C<sub>6</sub>H<sub>3</sub>CsN<sub>2</sub>O<sub>6</sub> (P-1); r2SCAN+rVV10; stiffness matrix element C<sub>44</sub>: 17.0 GPa; stiffness matrix element C<sub>55</sub>: 13.9 GPa; stiffness matrix element C<sub>66</sub>: 7.2 GPa; stiffness matrix element C<sub>14</sub>: 5.5 GPa; stiffness matrix element C<sub>15</sub>: -3.3 GPa; stiffness matrix element C<sub>16</sub>: 0.4 GPa